DFT results

compound & symmetry & case & functional & remark & result \\
\hline
galena (lead monosulfide) & Fm$\bar{3}$m, No. 225 & B$_\text{Pb}$ center & r2SCAN+rVV10 & - & Bader charge of the B atom (defect charge +1) 1.72 e \\
ordered Mg$_{0.75}$Cd$_{0.25}$Te & P$\bar{4}$3m, No. 215 & B$_\text{Cd}$ center, ordered alloy & r2SCAN+rVV10 & this charge state isn't settled & Bader charge of the B atom (defect charge +1) 0.16 e; Bader charge of the B atom (defect charge -1) -0.40 e \\